{"compound": "tetragonal Bi₃O₄Br", "space_group": "No. 123", "system": "V_Bi (q = 0) center (8-fold site), 32-atom cell, from the pure elements", "method": "HSE06", "remark": "doubtful: it includes the strain energy of another functional's geometry", "defect formation energy [eV]": 6.54}
{"compound": "tetragonal BaCa₂Ti₂H₁₄", "space_group": "No. 139", "system": "V_Ti (q = 0) center, 38-atom cell, from the pure elements", "method": "AM05", "remark": "doubtful: it includes the strain energy of another functional's geometry", "defect formation energy [eV]": 5.06}
{"compound": "orthorhombic Ti₅Te", "space_group": "No. 65", "system": "Oᵢ (q = 0) center, 36-atom cell, Ti-rich", "method": "GGA-PBEsol", "defect formation energy [eV]": -5.43}
{"compound": "Hg2ZnO3", "space_group": "Cmc21", "system": "neutral Zn vacancy, 36-atom cell, from the pure elements", "method": "GGA-PBEsol", "defect formation energy [eV]": 5.46}
{"compound": "monoclinic RhPO₅", "space_group": "No. 15", "system": "V_O (q = 0) center (site 2 of 3), 28-atom cell, from the pure elements", "method": "HSE06", "remark": "doubtful: it includes the strain energy of another functional's geometry", "defect formation energy [eV]": 0.30}
{"compound": "orthorhombic SnZnSe₂", "space_group": "No. 59", "system": "V_Se (q = 0) center (4-fold site), 32-atom cell, from the pure elements", "method": "MACE-MPA-0 (machine-learned potential)", "defect formation energy [eV]": 2.50}
{"compound": "rhombohedral BaMgAuAg", "space_group": "No. 160", "system": "V_Ba (q = 0) center, 32-atom cell, from the pure elements", "method": "r2SCAN+SOC", "remark": "doubtful: it includes the strain energy of another functional's geometry", "defect formation energy [eV]": 2.68}
{"compound": "LaAgOSe", "space_group": "P4/nmm", "system": "neutral Ag vacancy, 32-atom cell, from the pure elements", "method": "HSE06", "remark": "doubtful: it includes the strain energy of another functional's geometry", "defect formation energy [eV]": 1.09}
{"compound": "monoclinic PdAgCu₄Sn₂", "space_group": "No. 6", "system": "Sn_Cu (q = 0) center (site 1 of 4), 32-atom cell, from the pure elements", "method": "optPBE-vdW", "remark": "doubtful: it includes the strain energy of another functional's geometry", "defect formation energy [eV]": 1.20}
{"compound": "orthorhombic Cs₂LiPO₄", "space_group": "No. 36", "system": "V_Cs (q = 0) center (7-fold site), 32-atom cell, from the pure elements", "method": "r2SCAN+rVV10", "remark": "doubtful: it includes the strain energy of another functional's geometry", "defect formation energy [eV]": 4.91}
{"compound": "tetragonal MnFe₉CoPt", "space_group": "No. 99", "system": "V_Fe (q = 0) center (site 1 of 6), 24-atom cell, from the pure elements", "method": "GGA-PBEsol", "defect formation energy [eV]": 1.73}
{"compound": "tetragonal Sc₄BiSb₂", "space_group": "No. 122", "system": "V_Bi (q = 0) center, 28-atom cell, from the pure elements", "method": "r2SCAN+SOC", "remark": "doubtful: it includes the strain energy of another functional's geometry", "defect formation energy [eV]": 3.19}